HfO2 [Pca21], interstitial O next to interstitial O, charge +1, spin 1/2, about C1 symmetry, nucleus: O with 3 Hf at 2.04 to 2.18 Å, 2.44 Å from the atom with the most spin
functional: r²SCAN on HSE06 geometries
remark: this charge is never the stable one; the electron may be partly the host's own; in a test radical the isotropic part was over 25% off the all-electron value
¹⁷O A_iso: -9.83 MHz
anisotropic part b of the ¹⁷O hyperfine interaction (A∥ = a_iso + 2b): -11.9 MHz